Computed values

compound & space group & case & functional & surface energy [J/m²] \\
\hline
Ti7Ni3 & P63mc & (10-10) surface, 13.5 Å film & DFT-r2SCAN & 2.05 \\